First-principles data

When a Se-on-P substitution in 3C-GaP is calculated with r2SCAN with HSE06 band edges (remark: this method missed its lab check), the highest stable charge is 1 e and the lowest stable charge is 0.00 e. We ran transition-state theory on r2SCAN+rVV10 on a single Si adatom on α-quartz SiO2(0001) with 9.7 geminal silanols per nm² (remark: this method missed its lab check on barriers; the adatom is only metastable, as it can react with the surface) and found that its rate per path of hopping in the easiest direction (25 °C) is 2100 s⁻¹, its rate per path of hopping in the easiest direction (100 °C) is 220000 s⁻¹, its rate per path of hopping in the easiest direction (250 °C) is 4.3e+07 s⁻¹ and its rate per path of hopping in the easiest direction (400 °C) is 8.1e+08 s⁻¹. We ran r2SCAN on a Ta-on-Hf substitution complexed with a Sn-on-Hf substitution in monoclinic HfO<sub>2</sub> (overall spin moment 0 μB when the defect charge is -1, 1 μB when it is -2, metastable arrangement when it is -1) (remark: the host also self-traps holes; such energies were too low in their lab check) and found that its vertical emission energy if radiative (hole capture at charge -2) is 3.45 eV. We ran r2SCAN on Mn at the Σ5 (001) twist grain boundary in fcc Ir (substituting for Ir, 2.71 solute atoms per nm²) and found that its shortest Mn-Ir distance is 2.76 Å, its Bader charge of the Mn solute is 1.04 e, its expansion normal to the boundary, relative to the clean one is 0.01 Å and its magnetic moment of the Mn solute is 3.84 μB. When the band of the Si-O stretch of OH bonded to Si (3 modes per cell) at the reacting site before the step O-H* + HfCl4 → O-HfCl3* + HCl on 2×1-reconstructed (100) face of silicon with each row consisting of identically oriented OH–Si–Si–H dimers (cell covering 1.2 square nanometres) is calculated with r2SCAN+rVV10, the mean length of the stretching bonds is 1.667 Å and the Cartesian force constant between the bond's two atoms (along the bond) is 23.4 eV/Å². We ran PBEsol on HSE06 geometries on Ga on Si's site next to Sc on Si's site in 4H-SiC (P63mc) (4H polytype, charge -1, spin 1/2, on the hexagonal site of Si and the quasi-cubic site of Si, about Cs symmetry, nucleus: C with 2 Si at 1.82 to 1.83 Å, 1 Ga at 2.00 Å and 1 Sc at 2.12 Å, with the most spin) and found that its isotropic ¹³C hyperfine coupling a is 34.2 MHz, its axial ¹³C hyperfine coupling b (A∥ = a + 2b) is 38.1 MHz and its net spin on the atom (in its Voronoi cell) is 0.400 electrons. We ran r2SCAN+rVV10 on the band of the O-H stretch of weakly hydrogen-bonded OH bonded to two Al and Mo (one mode per cell) at the reacting site before the step O-H* + (O)2MoF4* → (O)3MoF3* + HF (earlier: MoF6 binds at O-H and loses F as HF, then the grafted group loses F as HF to another O-H) on hydroxylated α-Al2O3(0001), with 15.3 bridging OH per nm² (1.4 nm² cell) and found that its mean length of the stretching bonds is 0.963 Å, its Cartesian force constant between the bond's two atoms (along the bond) is 48.4 eV/Å² and its hydrogen-bond length from H to O is 2.30 Å. When substitutional C on an O site near the amorphous Al<sub>2</sub>O<sub>3</sub>/amorphous InGaZn<sub>4</sub>O<sub>7</sub> interface (0.3 Å into the a-Al<sub>2</sub>O<sub>3</sub> from interface 1) is calculated with HISS (remark: one site in one model; includes a wider rearrangement of the stack; its depth differs with its charge; the same calculation in HSE06 missed its lab check), the transition level above valence band of amorphous InGaZn4O7 (+6/+4) is 2.39 eV. We ran RPBE//rev-vdW-DF2 on CH<sub>3</sub>OH* dissociation into CH<sub>2</sub>OH* + H* on the Mo(110) surface at an acac coverage of 2.3 nm⁻² (1.75 nm² cell, acac: acetylacetonate) (remark: not checked against measurements; the layer has a lower arrangement that the search missed) and found that its reaction energy (each species adsorbed separately) is 0.21 eV.